Computed values

| Formula | System | Functional | Remark | Initial-state O 1s binding energy relative to the average for oxygen in the defect-free film [eV] | Initial-state contribution to the O 1s binding energy shift, referenced to the same atom with no defect present [eV] |
|---|---|---|---|---|---|
| low-density a-InGaZnO₄ (ρ = 5.53 g/cm³) | O atom (bonded to 1 In, 2 Ga and 1 Zn; 3.71 Å from the defect) at interstitial H (charge -1; as a hydroxyl; nearest metals In at 2.6 Å, In at 2.7 Å, In at 2.9 Å, Ga at 3.1 Å and In at 3.3 Å) | r2SCAN | not checked against measurements; a learned potential made the glass; metals trap two of the electrons, and in HSE06 such forms are almost never as stable as charge +1; without the cell's charged background, about 0.2 eV higher per unit of positive charge; with the core hole its sign may differ | 0.31 | -0.04 |